Calculated properties

When GaAl3N3As [No. 8] (at a pressure of 4 GPa) is calculated with r2SCAN, the maximum distance from N to its first-shell neighbors is 2.104 angstrom and the relative change in volume ΔV/V0 is -2.722 %.
When YMoN3 [No. 40] ((010) plane strained biaxially by +1.5%) is calculated with r2SCAN, the maximum distance from N to its first-shell neighbors is 2.123 angstrom and the strain perpendicular to the (010) plane is -1.404 %.
When MgZr3N [No. 47] (uniaxial [100] strain of -3.6%) is calculated with r2SCAN, the maximum distance from N to its first-shell neighbors is 2.232 angstrom and the mean transverse normal strain is 0.671 %.
When ScGaAl2N4 [No. 6] ((100) plane strained biaxially by -1.5%) is calculated with r2SCAN, the maximum distance from N to its first-shell neighbors is 2.119 angstrom and the strain perpendicular to the (100) plane is 1.329 %.
We ran r2SCAN on Ba2N2F [No. 15] ((001) plane strained biaxially by -1%) and found that its maximum distance from N to its first-shell neighbors is 1.282 angstrom and its strain perpendicular to the (001) plane is 0.660 %.
When ScGaAlN3 [Imm2] (+1.5% uniaxial strain along [010]) is calculated with PBEsol, the maximum distance from N to its first-shell neighbors is 2.206 angstrom and the mean transverse normal strain is -0.388 %.
When rhombohedral silver fulminate (AgNCO) (at a pressure of 8 GPa) is calculated with r2SCAN (remark: doubtful: two programs disagree under PBEsol), the maximum distance from N to its first-shell neighbors is 1.232 angstrom.
We ran r2SCAN on MgCN2 [No. 62] (at a pressure of 6 GPa) and found that its maximum distance from N to its first-shell neighbors is 1.227 angstrom and its relative change in volume ΔV/V0 is -5.629 %.
We ran r2SCAN on orthorhombic MgSiN2 (uniaxial [100] strain of -2.4%) and found that its maximum distance from N to its first-shell neighbors is 1.748 angstrom and its mean transverse normal strain is 0.632 %.
When Sc3InN4 [Cmmm] (+3% biaxial strain in the (001) plane) is calculated with r2SCAN, the maximum distance from N to its first-shell neighbors is 2.414 angstrom and the strain perpendicular to the (001) plane is -1.291 %.
When Li5NBr2 [No. 71] is calculated with r2SCAN, the maximum distance from N to its first-shell neighbors is 1.945 angstrom.
When ScAl3N4 [No. 38] (at a pressure of 8 GPa) is calculated with r2SCAN, the maximum distance from N to its first-shell neighbors is 2.037 angstrom and the relative change in volume ΔV/V0 is -3.854 %.
We ran r2SCAN on Sc2InAlN4 [No. 6] (uniaxial [010] strain of +2%) and found that its maximum distance from N to its first-shell neighbors is 2.210 angstrom and its mean transverse normal strain is -0.878 %.
We ran r2SCAN on SnGe2N4 [No. 74] ((010) plane strained biaxially by +1.5%) and found that its maximum distance from N to its first-shell neighbors is 2.160 angstrom and its strain perpendicular to the (010) plane is -0.632 %.
When Be2PN3 [Cmc21] (+1.5% uniaxial strain along [001]) is calculated with r2SCAN, the maximum distance from N to its first-shell neighbors is 1.840 angstrom and the mean transverse normal strain is -0.161 %.